Computed values

aqueous [Fe(C6H5N3)2(H2O)4]³⁺, octahedral, sextet, ligand bound by 2 ring N, protonated at ring N ×2; ligand, in any protonation state: benzotriazole
functional: ωB97M-V/SMD//B3LYP-D4 with no outer waters
Fe-N(ring) bond order (Wiberg): 0.30
lowest Fe–OH2 Wiberg bond index: 0.23
highest WBI among the Fe–H2O bonds: 0.25

monoclinic ZrO2(-111) hydroxylated to 4.5 bridging OH/nm², reaction O-H* + (O)2Zr(NEtMe)2* → (O)3Zr(NEtMe)* + HNEtMe (later ligand exchange; following O-H* + Zr(NEtMe)4 → O-Zr(NEtMe)3* + HNEtMe and then O-H* + O-Zr(NEtMe)3* → (O)2Zr(NEtMe)2* + HNEtMe; the grafted Zr is bonded to four O of the surface), computational cell spanning 1.33 nm^2
functional: rev-vdW-DF2//r²SCAN+rVV10
remark: not checked against measurements; may be largely strain
desorption energy of the gaseous byproduct: 1.43 eV

bond-breaking step AlH(CH3)I* → AlHI* + CH3* on η2-CuAl(001) (b < c < a) terminated in Al/Cu
functional: optB88-vdW//rev-vdW-DF2
remark: the same calculation in rev-vdW-DF2 missed its lab check
barrier height from the adsorbed reactant to the transition state: 0.74 eV
saddle-point energy with respect to the gaseous reactant: -1.51 eV

cubic TiN (titanium nitride) (Fm-3m), diffusion of interstitial Be
functional: optB86b-vdW on r²SCAN geometries
remark: not checked against measurements
barrier to long-range 3D migration: 1.95 eV
solution energy at the highest saddle point, relative to bulk Be: 5.65 eV